Computed values

Rh<sub>2</sub>AlGaGe in #8
functional: vdW-DF-cx
density of states within about 0.4 eV of the Fermi level: 0.457 states/eV per atom

GaAlS<sub>3</sub> in #36, neutral S vacancy (VS) (next to 3 Al and 1 Ga), periodic cell with 30 atoms
functional: r2SCAN+D3(BJ)
theoretical widest gap near the Fermi level: 2.587 eV
theoretical gap between filled and empty levels: 2.587 eV

Nb<sub>4</sub>AuSiC<sub>2</sub> in #187
functional: r²SCAN
lattice constant a: 3.220 Å
lattice constant c: 12.92 Å
density: 8.884 g/cm³
mean distance to the nearest neighbour: 2.337 Å
shortest distance between two atoms: 2.176 Å

Ti<sub>2</sub>WNi in #225, neutral antisite Ti on the Ni sublattice (TiNi), 32-atom supercell, referenced to the pure elements
functional: PET-OMat-S (machine-learned potential)
formation energy: 0.69 eV